1. Tl3ZnF5 (space group P-43m): r²SCAN ΔEf -2.0 eV atom⁻¹